First-principles data

| Compound | Symmetry | Case | observed | Theory | Remark | Result |
|---|---|---|---|---|---|---|
| diamond cubic Si | Fd-3m | interstitial K | Si (Fd-3m): defect level below the conduction band 0.073 eV (for K, donor, interstitial, ion-implanted, annealed 620 C), defect level below the conduction band 0.1 eV (for K, donor, interstitial, ion-implanted, annealed 670 C) | DD-RSH-CAM + a hydrogenic model with r2SCAN's band mass | a lower state may be missing; this method missed its lab check | donor level (+/0) above E_v 1.06 eV; donor level (+/0) below E_c 0.03 eV |
| isolated Mo adatom at an Ta-alloyed close-packed step edge on Mo(110) (Ta in alternate edge sites) | - | - | - | RPBE | the added element's arrangement is assumed | adsorption energy difference between the foot of the step and the terrace (step minus terrace, negative if the step is favored) -0.606 eV |
| bare Cu(111) | - | C atom (in C2H5S; bonded to 3 H and C) of the adsorbed product of the step EtSH → SEt* + H* (EtSH dissociates at a bond to H), coverage 1.14 per nm² | - | r2SCAN+rVV10 | the product may have lower forms | shortest C–H bond length 1.09 Å; maximum bond distance r_max(C–H) 1.10 Å; C-C bond distance 1.51 Å; vertical position with respect to the top non-H surface atom prior to adsorption 3.4 Å |
| a-SiO2 functionalized with OH at 4.1 groups/nm² | - | Zr atom (bonded to 4 N, and to 2 O of the surface) of intact adsorbed Zr(NMe2)4, adsorption density 0.69 nm⁻² | - | r2SCAN+rVV10 | one small patch, and a learned potential made the glass; the surface is metastable, as it has a lower form; at best metastable, as a reacted form is lower | shortest Zr–N bond length 2.04 Å; maximum bond distance r_max(Zr–N) 2.32 Å; min. Zr-O bond length (to surface) 2.51 Å; maximum Zr–O bond distance to the substrate 2.62 Å; vertical position with respect to the top non-H surface atom prior to adsorption 0.8 Å |
| Rh(C2H4)F5* fragmentation step giving RhF5* + C2H4* on a RhAl(110) slab with an Al/Rh mixed termination | - | - | - | r2SCAN+rVV10//rev-vdW-DF2 | the same calculation in rev-vdW-DF2 missed its lab check; only an estimate, as no saddle converged; further bonds break past the saddle | E_a from the adsorbed reactant 1.04 eV |
| isolated slab with 5 metal-atom layers built from bulk ferroelectric Pca21 HfO2 in the (111) orientation | - | c-axis polarization, 4 HF added to each side of the slab, in-plane cell area 45 Å² | - | one-shot HSE06 on r2SCAN+rVV10 orbitals and geometries | not checked against measurements; some molecules are loosely bound and turn easily; sensitive to the arrangement of H; the k-mesh can miss a band edge | electron affinity from the bulk CBM at the positive polar surface 0.94 eV; EA (bulk band edge, negative polar face) 3.57 eV |
| AlHF2 adspecies on the Al termination of Al3Ti(110) | - | - | - | rev-vdW-DF2 | this method missed its lab check on binding energies | harmonic Gibbs free energy of adsorption at 10 Pa and 200 °C -0.56 eV; harmonic Gibbs free energy of adsorption at 10 Pa and 300 °C -0.30 eV; harmonic Gibbs free energy of adsorption at 10 Pa and 400 °C -0.04 eV |
| BaRu3Sn6 | Cmcm | at the r2SCAN equilibrium geometry, lattice constants ordered c < a < b | - | DFT-PBEsol | - | ballistic conductance per unit area across the (001) plane 0.319 ×10¹⁵ S/m²; ballistic conductance per unit area across the (100) plane 0.189 ×10¹⁵ S/m²; ballistic conductance per unit area across the (010) plane 0.0621 ×10¹⁵ S/m²; ballistic conductance per unit area across the (110) plane 0.182 ×10¹⁵ S/m²; ballistic conductance per unit area across the (101) plane 0.301 ×10¹⁵ S/m²; ballistic conductance per unit area across the (011) plane 0.315 ×10¹⁵ S/m² |